DFT results

compound	symmetry	case	functional	mean nearest-neighbour (NN) spacing [angstrom]	extent of the slab's atomic coordinates along the surface normal [angstrom]	separation of the closest pair of atoms [angstrom]
Ga2Al3O8	C2/m	(110) surface, 14.5 Å film	r2SCAN meta-GGA	1.827	13.70	1.769
γ-CsPbI3	Pnma	(001) surface, 8.8 Å film	HSE06 hybrid DFT	3.291	7.562	3.053